Computed values

Within HSE06 on r2SCAN geometries, an O atom (bonded to 1 In and 3 Zn; 3.26 Å from the defect) at an O vacancy (charge +2; the missing O was bonded to 1 In, 1 Ga and 2 Zn; nearest metals In at 2.4 Å, Zn at 2.4 Å, Ga at 2.6 Å, Zn at 3.0 Å and Zn at 3.2 Å) in amorphous InGaZnO4 quenched at 270 K/ps (remark: such values missed their lab check; a learned potential made the glass; the sign means little, as η is near 1) is found to have an oxygen-17 quadrupolar coupling C_Q of -2.28 MHz.